When Ti substituting for Mo in MoN (P3m1) (1 in 18) is calculated with r2SCAN+SOC (remark: doubtful: it includes the strain energy of another functional's geometry), the substitution energy is -3.6 eV.

We ran DFT-r2SCAN on the point defect N_C (site 4 of 6) in Sn2Si5C6Ge (No. 160) (site fraction 1/18) and found that its substitution energy is 0.4 eV.